First-principles data

hexagonal As2 Hf1 Pb2 Zr3 (space group P6̄m2) / mBEEF / electronic DOS in a window of about ±0.4 eV centered on the Fermi energy 0.665 states/eV per atom
triclinic C₆H₁₂S₂ (space group P1̄) / HSE06+D3 / calculated minimum direct energy gap 3.463 eV